At the transition-state theory on rev-vdW-DF2//r²SCAN+rVV10 (no better than guessing on published processes) level, the initial uptake of RuO4 after the inhibitor acetic acid (100 Pa; a layer with a one-molecule gap in each cell wherever it stays) on pair of bare Ru(0001) and, as its reference, amorphous SiO$_2$ with 4.1 OH/nm² (precursor pressure at the surface 10 Pa) (remark: this method missed its lab check on sticking probabilities; first steps on ideal surfaces, not a film's selectivity; one patch of a glass that a learned potential made; the slab has a lower form; this approach missed its lab check on selectivity; uptake on Ru(0001) is rough) shows a log10 of the ratio of the uptake rate on Ru(0001) to that on SiO$_2$ at 150 °C of 14.9.